DFT results

[PET-OMAD-S (machine-learned potential)] Cl4 Cs1 In1 K2 (P2/m, No. 10): formation energy = -1.67 eV/atom
[r2SCAN+D4] Ca4 S1 Se3 (Cmmm, No. 65), -1.2% biaxial strain in the (001) plane: mean electronic relative permittivity = 5.001, long-wavelength refractive index (mean over directions) = 2.236
[r2SCAN] Zr4CuPdAs6 (I-42m) (remark: doubtful): energy of mixing from Zr2PdAs3 and Zr2CuAs3 in the P-4m2 structure = -5.955 meV/atom
[r2SCAN] Ag1 O4 S1 (P-1, No. 2), +3% biaxial strain in the (010) plane, other dimensions held: mean distance to the nearest neighbour = 1.594 Å, shortest distance from S to its first shell of neighbours = 1.471 Å, longest distance from S to its first shell of neighbours = 1.499 Å